DFT results

Ca2SnPbAsP (P4mm), +3% biaxial strain in the (001) plane, other dimensions held; SCAN+rVV10; density of states within about 0.2 eV of the Fermi level 0.253 states/eV per atom
LiMgPdSn-type CoCrFeGe; r2SCAN+rVV10; density of states within about 0.2 eV of the Fermi level 0.504 states/eV per atom; mean Fermi velocity 1.941 10⁵ m/s; spin polarisation near the Fermi level 93.67 %; shear modulus (Hill average) 74.31 GPa; Young's modulus (Hill average) 200.1 GPa; elastic constant C11 249.1 GPa
FeIrSi2Y (I-4m2, No. 119), +2% biaxial strain in the (001) plane; r2SCAN+rVV10; density of states within about 0.2 eV of the Fermi level 0.380 states/eV per atom; energy relative to the unstrained cell 13.11 meV/atom; mean in-plane stress, positive in tension 6.682 GPa
B4Cr2InMo (Pmmm, No. 47); r²SCAN; density of states within about 0.2 eV of the Fermi level 0.490 states/eV per atom
AuCuY4Zn2 (Pmm2, No. 25); HSE; density of states within about 0.2 eV of the Fermi level 0.488 states/eV per atom
Ge4Ni3 (R-3m, No. 166); r²SCAN; density of states within about 0.2 eV of the Fermi level 0.331 states/eV per atom
D022 Al3Nb; r²SCAN; density of states within about 0.2 eV of the Fermi level 0.153 states/eV per atom; mean Fermi velocity 3.014 10⁵ m/s; energy relative to the Pm-3m structure -165.0 meV/atom
A15 Nb3Sn; LDA (VWN); density of states within about 0.2 eV of the Fermi level 1.535 states/eV per atom